First-principles data

HSE06 gives the Sn$_{Hf}$ defect (12-fold site) in a sheet of HfSTe (1 out of 12) (remark: doubtful) a computed ε(lowest unoccupied) − ε(highest occupied) of 0.128 eV. r²SCAN+SOC gives the V$_{Mo}^{0}$ defect in orthorhombic ScMoB$_{2}$ (Amm2, #38) (supercell of 28 atoms) an electronic density of states near the Fermi level (within about 0.4 eV) of 0.472 states/eV per atom. HSE06 predicts that the Na$_{In}$ defect in rhombohedral In$_{2}$S$_{3}$ (R$\bar{3}$c, #167) (1 out of 12) has a computed largest spacing between adjacent energy levels near the Fermi level of 0.678 eV, a computed ε(lowest unoccupied) − ε(highest occupied) of 0.065 eV, a total spin magnetic moment of the cell of 2 μB and a maximum atom-resolved spin moment of 0.384 μB. As measured, undoped In2S3 (β, I41/amd) has a band gap of 2.0 eV. HSE06 gives the V$_{O}^{0}$ defect (site 6 of 7) in triclinic K$_{2}$Cu$_{3}$Ge$_{5}$O$_{14}$ (P$\bar{1}$, #2) (pure-element reservoirs, 48-atom supercell) an energy of formation of 3.3 eV. r2SCAN predicts that a neutral Cr-on-Sc antisite in ScZnCrO4 (Imma) (28-atom cell) has a total spin magnetic moment of the cell of 3 μB and a maximum atom-resolved spin moment of 2.578 μB. r²SCAN+SOC predicts that Li substituting for Au (next to 2 Ni and 6 Sn) in Ni2Au3CuSn6 (P-31m) (1 in 9) has an electronic density of states near the Fermi level (within about 0.4 eV) of 0.376 states/eV per atom. PBEsol gives a neutral O vacancy (4-fold site) in Sr2InSbO6 (C2/m) (30-atom cell, from the pure elements) an energy of formation of 3.6 eV. MEAM (force field) predicts that cubic CoFe(110) (Pm$\bar{3}$m, #221) (4.0 Å thick film) has a γ$_{surf}$ of 2.4 J/m2. PBEsol predicts that orthorhombic Ge$_{3}$C$_{2}$(110) (Imm2, #44) (4.9 Å thick film) has a γ$_{surf}$ of 1.6 J/m2. MS-PBEl gives monoclinic YHf$_{5}$In$_{8}$ (Cm, #8) (intermediate pair) (remark: doubtful: it includes the strain energy of another functional's geometry) an energy change ΔE on forming the pair from isolated defects of -0.197 eV. r²SCAN+D3(BJ) gives a neutral Ti vacancy in TiPtTe4 (P-3m1) (24-atom cell, from the pure elements) an energy of formation of 3.5 eV. HSE06 predicts that orthorhombic MnSbS$_{2}$Cl(010) (Pnma, #62) (7.5 Å thick film) (remark: not the ground state) has a γ$_{surf}$ of 0.3 J/m2. r2SCAN predicts that the Ag$_{Cu}$ defect in rhombohedral Y$_{2}$Rh$_{3}$Cu (R$\bar{3}$m, #166) (1 out of 4) has an electronic density of states near the Fermi level (within about 0.4 eV) of 0.708 states/eV per atom. r2SCAN gives the Li$_{Y}^{0}$ defect in tetragonal LiYS$_{2}$ (I4$_{1}$/amd, #141) (pure-element reservoirs, 32-atom supercell) an energy of formation of 6.4 eV. HISS predicts that monoclinic Pt$_{7}$Ag$_{4}$(001) (C2/m, #12) (13.4 Å thick film) has an E$_{vac}$ − E$_{F}$ of 5.5 eV. HSE06 gives the Ca$_{K}$ defect (12-fold site) in tetragonal K$_{4}$Ru$_{2}$OCl$_{10}$ (I4/mmm, #139) (25% Ca doping) a total spin magnetic moment of the cell of 1 μB and a maximum atom-resolved spin moment of 1.055 μB.